Computed values

At the transition-state theory on rev-vdW-DF2//r²SCAN+rVV10 level, the reaction O-H* + Hf(MeCp)2Me2 → O-Hf(MeCp)Me2* + MeCpH (Hf(MeCp)2Me2 = dimethylbis(methylcyclopentadienyl)hafnium) at a full inhibitor layer of aniline (bound by aniline + OH* → C6H6N* + H2O; 4.2 per nm²) on a-HfO2 with an OH site density of 6.7 sites/nm² (1.19 nm² surface unit cell, gas-phase pressure of 10 Pa) (remark: not checked against measurements; crowded by its periodic images; from a constrained structure, not a true saddle; one patch of a glass that a learned potential made; with estimated vibrations) shows a log10 of the rate constant of the reaction from the adsorbed state in s⁻¹ (250 °C) of -51.2.
According to r2SCAN, titanium substituting for gallium in ordered Ga0.125Al0.875N (Cm, #8) (atomically ordered alloy) (remark: the spin is unsure) has a unpaired electrons (charge +1) of 0.0, a unpaired electrons (charge 0) of 1, a unpaired electrons (charge -1) of 2, a local moment on the Ti atom (charge 0, in its PAW sphere) of 0.84 μB and a local moment on the Ti atom (charge -1, in its PAW sphere) of 1.48 μB.
According to LAK + Landauer transport, the fcc Ir(111) / 4 atomic planes of bcc Ta(110) / fcc Ir(111) junction (listed from the bottom up, matched at 6:5:6 surface cells, strained by up to 0.9%, each crystal's close-packed rows turned from the last one's by 19° then 19°, the two leads twinned) (remark: the same calculation in r2SCAN missed its lab check on sharp joins of pure metals; an idealized interface) has a specific resistance of 1.58 fΩ m², a mean electron reflection probability of 74.6 % and a Landauer conductance per area of 0.4722 ×10¹⁵ S/m².
According to RPBE//rev-vdW-DF2, the elementary step BNB* + * → BN* + B* on Mo(110) has an activation barrier from the adsorbed reactant of 1.20 eV.
According to RPBE//rev-vdW-DF2, the surface dissociation step CH3N(C)CH3* + * → CH3N(C)CH2* + H* on Al/Co-terminated CoAl(110) (remark: not checked against measurements) has a reaction energy (each species adsorbed separately) of 0.49 eV.
According to r²SCAN+rVV10 on r²SCAN geometries, an Cu atom inserted into amorphous HfO2 (energetically preferred site of each cell, arithmetic mean over cells) (remark: not checked against measurements; a learned potential made the glass) has a transition level above valence band (+2/+1) of 1.48 eV.
At the HSE06 level, Re3N (P-6m2, #187) (remark: not checked against measurements) shows a product ρλ of resistivity and mean free path (constant mean free path, along a) of 10.8 ×10⁻¹⁶ Ω m², a product ρλ of resistivity and mean free path (constant mean free path, along c) of 6.31 ×10⁻¹⁶ Ω m² and a product ρλ of resistivity and mean free path (constant mean free path, averaged over directions) of 8.72 ×10⁻¹⁶ Ω m².
At the ωB97M-V/SMD//B3LYP-D4 with 12 explicit outer waters level, the addition of HF to [HfF(OH)(H2O)5]²⁺ to form [HfF2(H2O)6]²⁺ in aqueous solution (remark: not checked against measurements, and ωB97M-V/SMD's mean absolute error on binding constants is 1.8 log units) shows a log10 of the equilibrium constant at 25 °C of 4.8 and a standard Gibbs energy of reaction at 25 °C of -27.6 kJ/mol.
At the HSE06 ΔSCF on r²SCAN geometries level, Zn on Ga's site in beta-Ga2O3 (C2/m) (charge -1, on the Ga site with 6 O at 1.94 to 2.07 Å, atom: Ga with 6 O at 1.90 to 2.10 Å, 3.0 Å from the defect) (remark: such values missed their lab check, which had only other elements) shows a core-level Ga 2p binding-energy shift (relative to the same site in the perfect crystal) of -0.52 eV and a core-level Ga 2p binding-energy shift (relative to the mean over Ga's sites in the perfect crystal) of -0.57 eV.
According to r2SCAN, polar orthorhombic (Pca21) HfO2 with Lu on 6.25% of the cation sites and Nb on 6.25% of the cation sites (stress-free, one quasi-random Hf28Lu2Nb2O64 cell) (remark: not checked against measurements) has a Hill bulk modulus of 213 GPa and a Hill shear modulus of 114 GPa.
According to HSE06-D3(BJ)//r²SCAN+rVV10, the reaction HfI4 → HfI3* + I* on a-Ta2O5 with an OH site density of 4.7 sites/nm² (1.27 nm² supercell) (remark: not checked against measurements; one patch of a glass that a learned potential made; the slab has a lower form) has a reaction energy (from the separated reactants to the adsorbed products, with the surface annealed) of -2.62 eV.
According to HSE06 on r²SCAN geometries, an O atom (bonded to 1 In, 1 Ga and 1 Zn; 3.00 Å from the defect) at interstitial H (charge +1; as a hydroxyl; nearest metals In at 2.5 Å, Zn at 2.5 Å, Zn at 2.7 Å, Zn at 2.7 Å and In at 2.7 Å) in amorphous InGaZnO4 cooled from the melt at 270 K/ps (remark: such values missed their lab check; a learned potential made the glass) has a quadrupole coupling C_Q of ¹⁷O of 5.39 MHz.
At the PBE0-D3(BJ) level, the gas-phase reaction La(OiPr)3 + NH3 → La(NH2)(OiPr)2 + iPrOH (remark: not checked against measurements; the saddle lies below the separated products; the reactants first form a complex; the barrier from the reactants' complex may be much higher) shows an activation enthalpy at 298 K (one step, from separated reactants) of -9.5 kJ/mol and an activation entropy at 298 K and 1 bar (one step, from separated reactants) of -156 J/(mol K).
According to ωB97M-V//ωB97X-D3(BJ), the homogeneous gas reaction in which CuCl and SiH(CH3)3 swap ligands to yield CuH and SiCl(CH3)3 (remark: not checked against measurements) has a reaction enthalpy at 298 K of 4.4 kJ/mol, a Gibbs energy of reaction at 100 °C and 1 bar of 8.2 kJ/mol, a Gibbs energy of reaction at 200 °C and 1 bar of 9.1 kJ/mol, a Gibbs energy of reaction at 300 °C and 1 bar of 9.8 kJ/mol and a Gibbs energy of reaction at 400 °C and 1 bar of 10.5 kJ/mol.
According to LC-ωPBE-D3(BJ)/SMD//B3LYP-D4, the aqueous cleavage of the In-O bond of In(OH)2(H2O)-OSn(OH)3 (a cluster model of an oxide of In, Ga, Zn or Sn, such as IGZO or ITO) by HCl (route starting with metal binding of the new group, in 1 M pre-associated etchant with 3 extra explicit solvent waters) (remark: this method missed its lab check; the change with temperature is unreliable; the metal has fewer neighbors than in many solids, so may react far more easily than its film; the metal may hold too few waters; ωB97M-V's barriers on metals are below measured ones; forms with a further bridge, which can be much lower, were left out) has a log10 of the Eyring rate per bond in s⁻¹ (80 °C, 1 mol/L of preassociated etchant) of 5.7.
At the transition-state theory on RPBE//r²SCAN+rVV10 level, the etch step CF4(g) → CF3 (on 1 Ni) + F (on 1 Si) (CF4 breaking its C-F bond) on bare NiSi(010), in the setting Pnma, whose b is the shortest axis (1.13 nm² cell) (remark: not checked against measurements; the surface is metastable, as it has a lower form) shows a log10 of the rate of crossing the barrier in s⁻¹ (from the gas at 1 Torr, per free site, 25 °C) of -21.5, a log10 of the rate of crossing the barrier in s⁻¹ (from the gas at 1 Torr, per free site, 250 °C) of -10.9 and a log10 of the rate of crossing the barrier in s⁻¹ (from the gas at 1 Torr, per free site, 600 °C) of -5.1.
According to transition-state theory on rev-vdW-DF2//r²SCAN+rVV10, bis(ethylcyclopentadienyl)ruthenium adsorbed on a full inhibitor layer of benzenethiol (bound by PhSH → C6H5* + S* + ½ H2; 1.9 per nm²), less one molecule per cell, on bare (0001) face of ruthenium (1.57 nm² surface unit cell, gas-phase pressure of 10 Pa) (remark: not checked against measurements; the inhibitors move aside, over an unknown barrier; with estimated vibrations) has a log10 of the equilibrium fractional coverage by the intact molecule, ignoring reactions (250 °C) of -0.1.
According to HSE06, P on N's site next to interstitial H in wurtzite GaN (P63mc) (charge 0, spin 1/2, about Cs symmetry, nucleus: P with 1 H at 1.69 Å and 4 Ga at 2.22 to 2.27 Å, part of the defect, 1.69 Å from the atom with the most spin) (remark: this charge is never the stable one) has a net spin on the atom (in its Voronoi cell) of 0.156 electrons, a net s spin on the atom (in its PAW sphere) of 0.014 electrons, a net p spin on the atom (in its PAW sphere) of 0.038 electrons and a net d spin on the atom (in its PAW sphere) of 0.043 electrons.
According to HSE06, Na2PdH2 (I4/mmm, #139) (DFT-r2SCAN optimised crystal structure) has a ballistic conductance per area (across the (001) plane) of 0.0196 ×10¹⁵ S/m², a ballistic conductance per area (across the (100) plane) of 0.0850 ×10¹⁵ S/m², a ballistic conductance per area (across the (110) plane) of 0.0889 ×10¹⁵ S/m², a ballistic conductance per area (across the (101) plane) of 0.0814 ×10¹⁵ S/m² and a ballistic conductance per area (across the (111) plane) of 0.0869 ×10¹⁵ S/m².
According to r²SCAN ΔSCF on HSE06 geometries, an N atom (bonded to 2 Si at 1.63 Å with an angle of 116°; 0.0 Å from the defect's centre; 3.8 Å into the amorphous Si4O5N2 from the interface) at an N dangling bond (backed by two Si) (charge -1; 3.8 Å into the amorphous Si4O5N2 from the interface) in a stack of Si4O5N2/Si(001) interface (remark: atoms' shifts narrowly missed their lab check; one small model of the interface) has a core-level N 1s binding-energy shift (relative to the same atom without the defect) of -3.47 eV.
According to PBE0-D3(BJ)/SMD//B3LYP-D4 with 12 explicit outer waters, the aqueous half-reaction [SnF(OH)3(H2O)2] + 2 H⁺ + 2 e⁻ ⇌ [SnF(OH)(H2O)2] + 2 H2O (remark: the method's mean absolute error on like measurements is 0.19 V) has a standard reduction potential vs SHE of 0.23 V.
At the scalar-relativistic r²SCAN level, a neutral Mn atom interacting with a neutral In atom in vacuum (lowest unrestricted SCF solution located) shows a net number of unpaired spins (0.8 Å apart) of 0.00, a net number of unpaired spins (1 Å apart) of 4 and a net number of unpaired spins (1.1 Å apart) of 4.
At the optB88-vdW//r²SCAN+rVV10 level, the reaction O-H* + HfCpCl3 → O-Hf(C5H5)Cl2* + HCl (HfCpCl3 = trichloro(cyclopentadienyl)hafnium) on a-Al2O3 with an OH site density of 7.2 sites/nm² (1.11 nm² supercell) (remark: r2SCAN+rVV10 missed its lab check on barriers; a higher saddle may lie on the way; a lower path may exist; one patch of a glass that a learned potential made; other bonds change too; the slab has a lower form) shows a transition-state energy (relative to the separated reactants) of -0.98 eV.
At the r²SCAN+rVV10 level, a proton bound to oxygen at the 180-degree domain wall on (100) in polar orthorhombic (Pca21) ZrO2 (with the tetragonal pattern reversed and the polar layers in register, charge +1, defect at (0.25, 0.75, 0.25) of the non-polar parent's cell, 3-fold O site, one defect per 51 Å² of wall) (remark: not checked against measurements; uncorrected for its images' field, which can attract the wall) shows a binding energy to the wall (positive if they attract) of 0.315 eV and a size of its energy difference between the two domains of 0.002 eV.
At the TASK on r²SCAN+rVV10 geometries level, a wurtzite AlN(0001) slab between two RhAl(110) contacts held at equal potential (single-domain film of 8 cation layers, abrupt interfaces, CsCl-type RhAl coherently strained to the film) (remark: not checked against measurements; the electrode is strained by up to 6.4%; sensitive to the k-mesh) shows an out-of-plane electric field in the film (negative if it opposes the polarization) of -0.8 MV/cm.
At the rev-vdW-DF2 level, Sb substituting for one Al atom at a depth of 4.9 Å in Al/Sc-terminated Al3Sc(111) (remark: this method missed its lab check on pure metals) shows a substitution energy (Sb taken from gaseous SbH3 minus 3/2 H2, Al returned to solid Al) of -1.01 eV.
According to scalar-relativistic CCSD(T), a neutral Y atom interacting with a neutral Ba atom in vacuum (zero of energy at infinitely separated atoms, lowest electronic state obtained) (remark: not checked against measurements) has an interaction energy (0.8 Å apart) of 638.1 eV, an interaction energy (0.9 Å apart) of 414.5 eV, an interaction energy (1 Å apart) of 279.9 eV, an interaction energy (1.1 Å apart) of 193.4 eV, an interaction energy (1.2 Å apart) of 134.6 eV and an interaction energy (1.3 Å apart) of 94.49 eV.
At the HSE06 level, nickel substituting for strontium in tausonite (strontium titanium oxide) (atoms exchanged with reservoirs of the pure elements) (remark: a hybrid suits this metal reservoir poorly; not checked against measurements) shows a formation energy with Fermi level in mid gap of 5.25 eV, a most stable charge with Fermi level in mid gap of 0.00 e, a formation energy with Fermi level at valence band top (charge +2) of 3.91 eV, a formation energy with Fermi level at valence band top (charge +1) of 4.21 eV, a formation energy with Fermi level at valence band top (charge 0) of 5.25 eV and a formation energy with Fermi level at valence band top (charge -1) of 8.21 eV.
At the HSE06 level, germanium substituting for magnesium in magnesium aluminium oxide spinel (remark: the host's gap may be too narrow) shows a transition level above valence band (+2/0) of 4.60 eV and a transition level below conduction band (+2/0) of 2.58 eV.
At the r²SCAN (VASP) level, interstitial Pt at the extrinsic stacking fault on (111) in Ge (Fd-3m) (charge 0) shows a Bader charge of Pt (on the lowest site in or beside the fault) of -0.7 e, a shortest Pt-Ge distance (on the lowest site in or beside the fault) of 2.490 Å, a Bader charge of Pt (far from the fault) of -0.7 e, a shortest Pt-Ge distance (far from the fault) of 2.497 Å and a relaxation volume (far from the fault) of 17.3 Å³.
According to r2SCAN, a fluorine interstitial defect in IrAl (Pm-3m, #221) (most stable position, F coordination: 2 Al + 2 Ir) (remark: the real crystal is probably full of vacancies, unlike this ideal one) has a shortest F-Al distance of 1.78 Å, a shortest F-Ir distance of 2.23 Å and a distance of F from the nearest ideal Al site of 1.55 Å.
At the PBEsol level, the 180° domain wall on (10-10) in wurtzite AgI (the zigzag inversion boundary IDB*, at -3% biaxial strain across the polar axis) (remark: not checked against measurements; sensitive to the k-mesh; a lower form on the path isn't counted) shows a wall energy of -46.7 mJ/m².